Computed values

[optB88-vdW//rev-vdW-DF2] step from cyclo[C(CCH₃)CHCH(O)CHCH]* and O* (initial state) to cyclo[C(CCH₂)CHCH(O)CHCH]* and OH* (final state) on the Ru(10-11) facet (remark: not checked against measurements): reaction energy (each species adsorbed separately) = 0.32 eV